Calculated properties

H at an interstitial site near the interface between HfO<sub>2</sub>/SiO<sub>2</sub> and strained Si<sub>0.75</sub>Ge<sub>0.25</sub>(001) (in-plane lattice parameter of Si) (6.6 Å into the Si0.75Ge0.25 from interface 4, the lower (001) face of Si0.75Ge0.25 against SiO2, bonded to 2 Si at charge +1, bonded to 1 Si at charge -1) was studied in TASK (remark: one site in one model; the same calculation in HSE06 missed its lab check), where its thermodynamic charge transition level ε(+1/-1) referenced to the Si<sub>0.75</sub>Ge<sub>0.25</sub> valence band maximum equals 0.38 eV.
Interstitial silicon diffusion in ferroelectric orthorhombic HfO<sub>2</sub> (path: the lowest for long-range travel along one line, charge +4) was studied in GGA-PBEsol (remark: not checked against measurements), where its diffusion barrier equals 1.85 eV.
Within r²SCAN, a Ga atom (bonded to 4 O; 2.97 Å from the defect) at interstitial H (charge +1; as a hydroxyl; nearest metals Ga at 2.4 Å, Zn at 2.5 Å, Zn at 2.7 Å, Zn at 2.8 Å and Ga at 3.0 Å) in amorphous InGaZnO4 (remark: not checked against measurements; a learned potential made the glass; without the cell's charged background, about 0.2 eV higher per unit of positive charge; with the core hole its sign may differ) is found to have a ΔE<sub>B</sub>(Ga 1s, initial state) with respect to the pristine-film Ga average of -0.17 eV and an initial-state gallium 1s core-electron binding energy minus that of the same atom without the defect of 0.10 eV.
Within PBE0-D3(BJ), gaseous Hf(vinyl)4 is found to have an electric dipole moment of 0.00 D, an energy of the highest occupied molecular orbital of -7.44 eV, a calculated HOMO-LUMO energy gap of 6.38 eV, an E<sub>ZPVE</sub> of 426.4 kJ/mol, a molar entropy under standard conditions of pressure, 298 K of 500 J/(mol K) and a harmonic ν̃ of the most intense IR band of 539 cm⁻¹.